reaction Rh(EtCp)* + O* → Rh* + cyclo[C(CH2CH3)(O)CHCHCHCH]* on Rh(211) / r²SCAN+rVV10//rev-vdW-DF2 (remark: this method puts whole depositions too far uphill; the slab's lower magnetic state isn't used) / reaction energy (each species adsorbed separately): 1.14 eV
H-terminated Ru(0001) with one H atom in every fcc hollow, reaction SiMe3(NMe2) → C5H14NSi* + H* (by C-H scission; SiMe3(NMe2) = (dimethylamino)trimethylsilane), 1.01 nm² of surface per supercell / r²SCAN+rVV10 (remark: not checked against measurements) / reaction energy (from the separated reactants to the adsorbed products): 0.39 eV
CH3C(CH2)(CH3)N(ads) → CH3C(CH3)N(ads) + CH2(ads) on W(110) / RPBE//rev-vdW-DF2 (remark: not checked against measurements) / reaction energy (each species adsorbed separately): -0.37 eV
OH-terminated amorphous SiO2 (4.1 OH nm⁻²), reaction AlMe3 → AlC2H6* + CH3* (AlMe3 = trimethylaluminium), 1.45 nm² of surface per supercell / ωB97M-V//r²SCAN+rVV10 (remark: not checked against measurements; one patch of a glass that a learned potential made; the slab has a lower form) / reaction energy (from the separated reactants to the adsorbed products): -2.67 eV
TiCl(ads) → Ti(ads) + Cl(ads) on mixed N/Ti-terminated TiN(100) / RPBE//rev-vdW-DF2 (remark: this method puts whole depositions too far uphill) / reaction energy (each species adsorbed separately): 1.09 eV
Cp–SiH bond cleavage in adsorbed cyclo[CH(SiH)CHCHCHCH] on Si-terminated tetragonal MoSi2(112) (both fragments adsorbed) / r²SCAN+rVV10//rev-vdW-DF2 (remark: not checked against measurements; the surface itself rearranges) / reaction energy (each species adsorbed separately): 0.13 eV
bare Cu(111), reaction Ru(chd)(CO)3 → Ru(chd)(CO)2* + CO* (Ru(chd)(CO)3 = tricarbonyl(1,3-cyclohexadiene)ruthenium), 0.88 nm² cell / rev-vdW-DF2//r²SCAN+rVV10 (remark: not checked against measurements) / reaction energy (from the separated reactants to the adsorbed products): -1.16 eV
CCCCC* → CCCC* + C* on Co/Si-terminated CoSi(100) / r²SCAN+rVV10//rev-vdW-DF2 (remark: not checked against measurements; the surface itself rearranges; the slab's lower magnetic state isn't used) / reaction energy (each species adsorbed separately): 0.90 eV
amorphous organosilicate dielectric (SiCOH) with a CH2 bridge fraction of 0.25 (model composition Si32C16O48H32), reaction Si-C + HCl → Si-Cl + H-C of one molecule with one Si-C bond, attack at the Si of one SiO1C3 unit, 1.9 Å bond picked for low final-state energy, leaving C attached to 2 H and 2 Si at 108°, 109° and 117° to this bond / r²SCAN on r²SCAN+rVV10 geometries (remark: the same calculation in r2SCAN+rVV10 missed its lab check on reaction energies; the glass is a bond-switching model) / reaction energy (from the free gas and the empty glass, negative if favourable): -0.85 eV
(2×1)-reconstructed Si(100) surface with each dimer atom capped by a single H, etch step (*Si)2(*SiH)SiF + HF(g) + H2O(g) → (*Si)2SiF2 + *SiH2 + H2O(g) (HF breaking the Si-Si dimer bond, with H2O as the proton's relay; doped with As; As in place of a subsurface Si, two bonds from the site), simulation box with 1.18 nm² in-plane area / HSE06-D3(BJ)//r²SCAN+rVV10 (remark: not checked against measurements; a state is metallic, and so sensitive to the k-mesh; for very heavy doping, and the dopant's effect is uncertain by about 0.1 eV; its electronic state is in doubt) / reaction energy (from the separated reactants to the separated products): -1.24 eV / reaction energy (from the separated reactants to the adsorbed products, before desorption): -1.44 eV / desorption energy of the gaseous product: 0.20 eV
glassy Hf2Si2O5N2, reaction Si-O + H2O → Si-OH + H-O of one molecule with one Si-O bond, one site selected for a low TS, d(Si–O) = 1.64 Å, neighbors: 3 O + 1 N (attacked Si), 1 Si + 2 Hf (leaving O), angles to the bond at O = 90°, 138° / r²SCAN on r²SCAN+rVV10 geometries (remark: the same calculation in r2SCAN+rVV10 missed its lab check on reaction energies; a learned potential made the glass; other bonds change too; the search is unsure in glasses with a metal; the attacked bond doesn't fully break) / reaction energy (from the free gas and the empty glass, negative if favourable): -0.23 eV
chlorine transfer from adsorbed SiCl2N(C(CH3)(NCH3))(CH3) to the Ru/Si-terminated CsCl-type RuSi(110) surface leaving adsorbed SiClN(C(CH3)(NCH3))(CH3) / optB88-vdW//rev-vdW-DF2 (remark: not checked against measurements) / reaction energy (each species adsorbed separately): 0.37 eV
elementary step CHCCHC* + * → CHCCC* + H* on θ-CuAl2(001) with Al termination / optB88-vdW//rev-vdW-DF2 (remark: not checked against measurements; the surface itself rearranges) / reaction energy (each species adsorbed separately): 0.18 eV
reaction N2H4* → 2 NH2* on N-terminated ε-TaN(10-11) / r²SCAN+rVV10//rev-vdW-DF2 (remark: not checked against measurements) / reaction energy (each species adsorbed separately): -4.01 eV
CH3CCH2* dissociation to CH2CCH2* + H* on the NiSi(111) surface exposing both Ni and Si / optB88-vdW//rev-vdW-DF2 (remark: not checked against measurements) / reaction energy (each species adsorbed separately): 0.26 eV
reaction Ni(CH2CHCH2)* + H* → Ni* + CH3CHCH2* on Ni-terminated δ-Ni2Si(100) (axes b < a < c) / RPBE//rev-vdW-DF2 (remark: this method puts whole depositions too far uphill) / reaction energy (each species adsorbed separately): -0.45 eV
β-Si3N4(0001) with surface group densities of 6.0 nm⁻² (OH) and 6.0 nm⁻² (NH), reaction O-H* + Ru(dmbd)(CO)3 → O-Ru(CO)3(dmbd·H)* (Ru(dmbd)(CO)3 = tricarbonyl(2,3-dimethylbutadiene)ruthenium), 1.50 nm² of surface per supercell / r²SCAN+rVV10 (remark: not checked against measurements; the slab has a lower form) / reaction energy (from the separated reactants to the adsorbed products): -0.49 eV
the reaction cyclo[CH(SiCl3)CHCHCHCH]* → (Cp)* + SiCl3* on Si-terminated TaSi2(10-12) / optB88-vdW//rev-vdW-DF2 (remark: not checked against measurements) / reaction energy (each species adsorbed separately): -0.24 eV
OH-terminated amorphous HfO2 (6.7 OH nm⁻²), reaction [C4H10O3P]H* + HfI4 → [C4H10O3P]HfI3* + HI at a full inhibitor layer of butylphosphonic acid (bound by BuPO3H2 + OH* → PC4H10O3* + H2O; 3.3 per nm²), 1.19 nm² of surface per supercell / rev-vdW-DF2//r²SCAN+rVV10 (remark: not checked against measurements; one patch of a glass that a learned potential made) / reaction energy (from the separated reactants to the adsorbed products): -0.48 eV / reaction energy (from the separated reactants to the separated products): -0.05 eV
Cu2O(100) with 5.6×10¹⁴ cm⁻² bridging OH (copper native oxide model), reaction O-[C3H9Si]* + MoCl5 → O-MoCl4* + [C3H9Si]Cl at a full inhibitor layer of (dimethylamino)trimethylsilane (bound by SiMe3(NMe2) + H* → SiC3H9* + C2H7N; 2.8 per nm²), less one molecule per cell,, 1.43 nm² of surface per supercell / rev-vdW-DF2//r²SCAN+rVV10 (remark: not checked against measurements; other bonds change too) / reaction energy (from the separated reactants to the adsorbed products): -1.06 eV / reaction energy (from the separated reactants to the separated products): -0.64 eV
model native oxide of W: a-WO3, 4.1 OH nm⁻², reaction [C2H3O2]* + HfCl4 → Cl* + [C2H3O2]HfCl3 at a full inhibitor layer of acetic acid (bound by AcOH + OH* → C2H3O2* + H2O; 3.4 per nm²), less one molecule per cell,, 1.46 nm² of surface per supercell / r²SCAN+rVV10 (remark: not checked against measurements; in the adsorbed product the ligand only bridges to the surface; one patch of a glass that a learned potential made) / reaction energy (from the separated reactants to the adsorbed products): -0.33 eV
m-ZrO2(-111) hydroxylated with 4.5 bridging OH nm⁻², reaction AcOH → OAc* + H* (by O-H scission; AcOH = acetic acid), 1.33 nm² of surface per supercell / ωB97M-V//r²SCAN+rVV10 (remark: not checked against measurements) / reaction energy (from the separated reactants to the adsorbed products): -1.59 eV
stepped (0001) surface of 4H-SiC (bilayer step height), all other surface sites capped by H, reaction F* + H* → HF(g) (recombinative desorption) at an atom of a step's edge and the lower terrace's nearest (C-F and Si-H), slab model with a 2.62 nm² lateral cell / RPBE//r²SCAN+rVV10 (remark: not checked against measurements) / reaction energy (to the separated products): 1.64 eV / reaction energy (to the adsorbed products, before desorption): 1.59 eV / desorption energy of the gaseous product: 0.05 eV
glassy LaAlO3, reaction La-O + HF → La-F + H-O of one molecule with one La-O bond, at one 2.22 Å bond selected for low product energy, attacked La coordinated by 6 O, leaving O by 3 La, La–O–La angles of 118° and 127° to the breaking bond / PBE0-D3(BJ) on r²SCAN+rVV10 geometries (remark: the same calculation in r2SCAN+rVV10 missed its lab check on reaction energies; a learned potential made the glass; other bonds change too; the search is unsure in glasses with a metal; the molecule falls apart with no barrier; the attacked bond doesn't fully break) / reaction energy (from the free gas and the empty glass, negative if favourable): -2.56 eV
elementary step HF* → F* + H* on C/Mo(110) (C precoverage 11.6 nm⁻²), slab area 1.12 × 10⁻¹⁴ cm² per cell / rev-vdW-DF2 (remark: not checked against measurements; the surface itself rearranges; the layer rearranges into a lower form than its reference; an adsorbed state may be short-lived; the layer has a lower arrangement that the search missed; the search may have missed a lower arrangement of the layer; may include a further rebuilding of the surface) / reaction energy (each species adsorbed separately): -1.76 eV
reaction ScCp2* + Al(CH3)2Cl2* → Sc(CH3)Cp2* + Al(CH3)Cl2* on Al/Sc-terminated Al3Sc(111) / r²SCAN+rVV10//rev-vdW-DF2 (remark: this method puts whole depositions too far uphill) / reaction energy (each species adsorbed separately): -0.11 eV
reaction Al(CH3CH(CH3)O)(CH3)* → Al(CH3CH(CH3)O)* + CH3* on Al-terminated γ-TiAl(110) / RPBE//rev-vdW-DF2 (remark: this method puts whole depositions too far uphill) / reaction energy (each species adsorbed separately): 0.67 eV
splitting of C2H2* into 2 CH* on the IrSi(011) slab terminated by Si atoms (axes ordered b < a < c) / rev-vdW-DF2 (remark: not checked against measurements) / reaction energy (each species adsorbed separately): 1.41 eV
OH-terminated amorphous Ta2O5 (4.7 OH nm⁻²), reaction O-[C4H12NSi]* + Hf(NMe2)4 → O-Hf(NMe2)3* + [C4H12NSi]NMe2 (Hf(NMe2)4 = tetrakis(dimethylamido)hafnium) at a full inhibitor layer of bis(dimethylamino)dimethylsilane (bound by SiMe2(NMe2)2 + H* → SiC4H12N* + C2H7N; 3.1 per nm²), less one molecule per cell,, 1.27 nm² of surface per supercell / optB88-vdW//r²SCAN+rVV10 (remark: not checked against measurements; one patch of a glass that a learned potential made; other bonds change too; the slab has a lower form) / reaction energy (from the separated reactants to the adsorbed products): -0.06 eV / reaction energy (from the separated reactants to the separated products): -0.47 eV
borophosphosilicate glass with three B and two P to 14 Si (modelled as Si28B6P4O75), reaction P-O + H2 → P-H + H-O of one molecule with one P-O bond, at one 1.56 Å bond picked as typical, with the attacked P bonded to 4 O, and the leaving O to 1 P and 1 Si at an angle of 147° to the bond / PBE0-D3(BJ) on r²SCAN+rVV10 geometries (remark: the same calculation in r2SCAN+rVV10 missed its lab check on reaction energies; the glass is a bond-switching model) / reaction energy (from the free gas and the empty glass, negative if favourable): 0.10 eV
CH2C(CH2)NH2(ads) → CH2C(CH2)NH(ads) + H(ads) on Si-terminated NiSi2(111) / RPBE//rev-vdW-DF2 (remark: not checked against measurements) / reaction energy (each species adsorbed separately): -0.22 eV
SiH2Br* dissociation to SiHBr* + H* over Si-terminated TiSi(210) (lattice constants b < c < a) / RPBE//rev-vdW-DF2 (remark: not checked against measurements) / reaction energy (each species adsorbed separately): 0.21 eV